Simulation summary

Calculations on hexagonal tungsten silicide (space group P6₂22, No. 180) with PET-OMAD-S (machine-learned potential) yield an energy relative to the MoSi2 type structure of 58.06 meV/atom.